Computed values

crystal  symmetry  case  theory  remark  result  experiment
RbNaMoF$_6$  P312, trigonal  -  PBEsol  -  G$_{VRH}$ 8.61 GPa; VRH-averaged elastic modulus E 22.79 GPa; elastic stiffness c11 36.89 GPa; elastic stiffness c12 20.93 GPa; elastic stiffness c13 15.12 GPa; elastic stiffness c33 24.06 GPa  -
SrTa$_2$O$_6$ (strontium metatantalate)  P$\bar{3}$1m, trigonal  ε$_{biax}$ = -1.2% in the (10$\bar{1}$0) plane  MS0  -  theoretical band gap 4.78 eV  unstrained SrTa2O6 (phase not stated): band gap 4.4 eV (powder)
Ti$_4$CoNi$_3$Ge$_4$  I$\bar{4}$2m, tetragonal  -  r2SCAN  -  formation energy from the elements -0.63 eV per atom  -
MgCd$_3$Se$_3$Te  P3m1, trigonal  -  r2SCAN  -  lowest optical phonon frequency at Γ (imaginary shown as negative) 26.10 cm⁻¹  -
H3PO4  Cm  -  rev-vdW-DF2  -  conduction-band effective mass 0.51 mₑ  -
BaNbP$_2$O$_8$  P$\bar{3}$m1, trigonal  [0001], [1$\bar{1}$00] shear strain component = +2.25%  r2SCAN  doubtful: a missing or small moment may come from starting with too little spin, or none  DOS within ~0.4 eV of E$_F$ 0.384 states/eV per atom  -
NaZn$_2$AlSe$_4$  P1, triclinic  -  PET-OMAD-S (machine-learned potential)  -  bulk modulus K 41 GPa  -
Y$_2$MnS$_4$  Cmc2$_1$, orthorhombic  FM state  TM  -  theoretical band gap 0.00 eV  -
RuSe4  C2/m  -1.5% biaxial strain in the (001) plane  r2SCAN+rVV10  -  DOS within ~0.2 eV of E$_F$ 0.267 states/eV per atom; energy difference ΔE with respect to the unstrained lattice 4.901 meV atom⁻¹; mean in-plane stress (negative in compression) -2.433 GPa  -
CrMn2Cl6  C2/m  -  r2SCAN+rVV10  -  Cl-site bond length averaged over the 3 nearest neighbours 2.532 angstrom  -
Ir$_3$Co$_4$  Imm2, orthorhombic  -  BEEF-vdW  not the ground state  theoretical band gap 0.00 eV  -
ScInN$_2$  Cm, monoclinic  -  B3LYP  -  theoretical direct band gap 2.466 eV  -